Simulation summary

Formula; Symmetry; Method; Remark; Result
Ca4Al6O12(SO4); I-4; r²SCAN; -; compression modulus 76 GPa
Ru9Zn7Sb8; Fm-3m; r²SCAN; -; "CIELAB lightness 72; CIELAB a* -3; b* value -2; chroma C* 3"
La4SiTe3; I4/mmm; r²SCAN+rVV10; -; "intraband plasma frequency 3.52 eV; root mean square (RMS) electron velocity on the Fermi surface 5.97 ×10⁵ m/s; bulk resistivity × electron mean free path 24.5 ×10⁻¹⁶ Ω m²; minimum unscreened plasma frequency 3.11 eV; ω_p,max 3.71 eV; ρ_0λ along the best axis 22.3 ×10⁻¹⁶ Ω m²"
BaFe2Se3; Pm; r²SCAN+rVV10; -; "m*_DOS (electrons) 6.1 m_0; effective conduction band density of states (300 K) 3.8e+20 per cm³; separation between the lowest conduction band and the next one of the same spin 0.01 eV; hole effective mass m_h* 1.3 m_0; valence-band density-of-states effective mass 3.9 m_0; N_v at 300 K 1.9e+20 per cm³"
InGaCl3; P21/c; r²SCAN+rVV10; -; "EFG V_zz (In) 3.20 ×10²¹ V/m²; quadrupole asymmetry parameter for indium 0.69; magnitude of the In quadrupole coupling constant 59.7 MHz; maximum indium nuclear quadrupole resonance (NQR) frequency 9.56 MHz; EFG V_zz (Ga) -9.71 ×10²¹ V/m²; quadrupole asymmetry parameter for gallium 0.16"
Au2CuAl; P4/mmm; r²SCAN; -; mean imaginary part of the interband dielectric function from 800 to 2500 nm 15
KCaYBr6; P-31c; r²SCAN+rVV10; -; "number of electrons in occupied 3p states per K atom 6.0; occupied K 3p band centre relative to the VBM -11.56 eV; number of electrons in occupied 4d states per Y atom 1.7; number of electrons in occupied 4p states per Br atom 5.6; occupied Br 4p band centre relative to the VBM -1.03 eV"
PuAl4; Imma; r²SCAN; -; "number of electrons in occupied 6d states per Pu atom 3.2; band center ε_6d − E_F of occupied Pu states -2.70 eV; number of electrons in occupied 5f states per Pu atom 5.4; band center ε_5f − E_F of occupied Pu states -0.93 eV; number of electrons in occupied 3p states per Al atom 1.9; band center ε_3p − E_F of occupied Al states -3.23 eV"
RuMo2Te4; P-1; r²SCAN+rVV10; -; "stiffness matrix element C45 1.4 GPa; stiffness matrix element C46 0.3 GPa; stiffness matrix element C56 0.2 GPa"
Y2VIr4Ge3; P-4m2; r²SCAN; -; "PDOS(E_F) of yttrium 4d orbitals per eV per atom of Y 0.63; PDOS(E_F) of vanadium 3d orbitals per eV per atom of V 1.04; PDOS(E_F) of iridium 5d orbitals per eV per atom of Ir 0.38; PDOS(E_F) of germanium 4s orbitals per eV per atom of Ge 0.039; PDOS(E_F) of germanium 4p orbitals per eV per atom of Ge 0.33"
ordered Ba0.5Ca0.5Pt; P-6m2; r²SCAN; -; "average Bader volume of Ba 26.6 Å3; average Bader volume of Ca 15.6 Å3; average Bader volume of Pt 33.7 Å3"
CrMnIr2; P4/mmm; r²SCAN; -; "modulus of rigidity 147 GPa; Young's modulus 363 GPa; Poisson's ratio 0.23; volumetric mass density 15 g/cm³; bulk modulus 227 GPa; universal anisotropy 0.82"
RbAmTe2; R-3m; r²SCAN+rVV10; -; "magnetisation μ_0M 0.45 T; spin polarization at the Fermi level 100 %"
Ca2NiIr3Ga4; P-4m2; r²SCAN; -; "CIELAB lightness 83; CIELAB a* 0.00; b* value 5; chroma C* 5"
CaPtGa5; P4/mmm; r²SCAN; metallic, and in good metals electrons carry most of the heat; "ratio of bulk modulus to shear modulus 1.92; compressional wave velocity 4.15 km s⁻¹; v_t 2.30 km s⁻¹; Debye velocity 2.56 km s⁻¹; Debye temperature T_D 289 K; minimum lattice thermal conductivity 0.70 W/mK"
Ti2Nb6Mo; P-1; r²SCAN; -; "volume-normalized absorption cross section of a small nanosphere in water (400–700 nm) 14 μm²/μm³; volume-normalized absorption cross section of a small nanosphere in water (700–1350 nm) 3.7 μm²/μm³"
Sr3GeN; Pm-3m; r²SCAN+rVV10; -; density of states at the Fermi energy 0.78 per eV per atom
Rb3K2CuSb2; R-3m; r²SCAN+rVV10; -; "in-plane electron effective mass m*_ab 0.23 m_0; effective electron mass in the c direction 0.21 m_0"
CaPd3Cu2; P6/mmm; r²SCAN; -; V/N 16.8 Å3/atom
Sr2Pd3; Immm; r²SCAN; -; "EFG V_zz (Sr) -4.74 ×10²¹ V/m²; quadrupole asymmetry parameter for strontium 0.58; magnitude of the Sr quadrupole coupling constant 34.9 MHz; maximum strontium nuclear quadrupole resonance (NQR) frequency 5.66 MHz"
Ba2NiRh2; Immm; r²SCAN; -; "PDOS(E_F) of barium 5d orbitals per eV per atom of Ba 0.22; PDOS(E_F) of nickel 3d orbitals per eV per atom of Ni 0.67; PDOS(E_F) of rhodium 4d orbitals per eV per atom of Rh 0.66"
Hf3Pd4In2; P-3m1; r²SCAN; -; "imaginary part of the interband dielectric function at 0.5 eV 67; imaginary part of the interband dielectric function at 0.75 eV 63; imaginary part of the interband dielectric function at 1 eV 42; imaginary part of the interband dielectric function at 1.25 eV 40; imaginary part of the interband dielectric function at 1.5 eV 21; imaginary part of the interband dielectric function at 2 eV 14"
Ca2Ni7GaP3; I-4m2; r²SCAN; -; compression modulus 141 GPa
Bi3V16O32; P1; r²SCAN+U; -; "NN V–O separation 1.76 Å; NN Bi–O separation 2.22 Å"
KEuPdO3; C2/m; r²SCAN; -; "modulus of rigidity 46.0 GPa; Young's modulus 116 GPa; Poisson's ratio 0.26; volumetric mass density 6.28 g/cm³; bulk modulus 70.7 GPa; universal anisotropy 1.8"
FrFeMo2O8; P-3; HSE; -; maximum magnitude of the atomic-sphere moment μ(Fe) 4.08 Bohr magnetons
K3MnCl6; P2_1/c; HSE; -; maximum magnitude of the atomic-sphere moment μ(Mn) 3.75 Bohr magnetons
C22H28CoN2O10; P-1; r²SCAN+rVV10; -; "average Bader volume of N 13.2 Å3; average Bader volume of H 4.9 Å3; average Bader volume of Co 9.5 Å3; average Bader volume of C 10.0 Å3; average Bader volume of O 16.7 Å3"
Co3PdSe8; C2/m; r²SCAN+rVV10; -; V/N 18.2 Å3/atom
CsSrGaSe3; Cmcm; r²SCAN+rVV10; -; "effective electron mass in the a direction 0.19 m_0; effective electron mass in the c direction 0.46 m_0; electron effective mass along the b axis 0.86 m_0"
GdY3Ni4; Pm; r²SCAN; -; density of states at the Fermi energy 0.70 per eV per atom
YAu4GaAl2; R-3m; r²SCAN; -; "NN Au–Al separation 2.59 Å; NN Au–Ga separation 2.75 Å; NN Y–Au separation 3.03 Å"